Computed values

Ti4Ag2O9 [C2/m, no. 12], Ti_i defect, chemical potential limit: equilibrium with host decomposition phases by r²SCAN with HSE06 band edges (remark: further charges may be stable) → E_form (E_F at midgap) 5.53 eV
Ru2LaSi2 [I4/mmm, no. 139], (101)-oriented surface, top layer a half-occupied layer of La, then Ru by r²SCAN → mean of the two principal surface stresses (tension positive) 1.7 N/m
CaGa2O4 [Pna21], La on Ca's site, site 4a at 0.11 0.0 0, in the growth that favours it most by r²SCAN with HSE06 band edges → defect formation energy ΔH_D,q (q = +1, E_F = E_V) -3.62 eV, defect formation energy ΔH_D,q (q = 0, E_F = E_V) 1.21 eV
half-Heusler ScAuSn [F-43m], Cr on Sc's site by r²SCAN with HSE06 band edges → no. of unpaired electrons for defect charge 0 3, no. of unpaired electrons for defect charge -1 4
pyrochlore Mn2Y2O7, Y_i diffusion, ion charge: 3, path: the easiest by r²SCAN+U on a learned potential's paths → migration energy ΔE_m 4.72 eV
Lu0.25Bi0.75VO4 [I41/amd], random alloy by HSE06 → calculated band gap E_g 3.99 eV
CoZr0.5Sn1.5 [I4/mcm, no. 140], configurationally random alloy by r²SCAN → mean abs. μ_spin in Co spheres 0.73 μ_B
barium tetragermanate-type BaSi4O9 [P321, no. 150], Si_i defect by r²SCAN with HSE06 band edges → spectral width of the emission at T = 300 K (h⁺ capture, initial q = +3) 1.03 eV